DFT results

When an In atom (bonded to 5 O at 2.00 to 2.31 Å) in reduced-density amorphous InGaZnO4 (ρ = 4.75 g cm⁻³) (defect-free, quenched sample 7) is calculated with HSE06 on r2SCAN geometries (remark: such values missed their lab check, which had only other elements; a learned potential made the glass), the ¹¹⁵In quadrupole coupling C_Q (eQV_zz/h) is 296 MHz.
When a gain peak (mostly the antisymmetric deformation of CH3 bonded to N; the lower in wavenumber of 2 such) in the infrared difference spectrum (after less before, reacting groups only, field normal to the surface, 20 cm-1 line width) of the step O-H* + SiMe2(NMe2)2 → O-SiMe(NMe2)2* + CH4 on a-SiO2 terminated by OH at an areal density of 4.1 nm⁻² (1.5 nm² cell) is calculated with r2SCAN+rVV10 (remark: not checked against measurements; one small patch, and a learned potential made the glass; the product may have lower forms), the height-matched single-line IR intensity gained per simulation cell is 10 km/mol.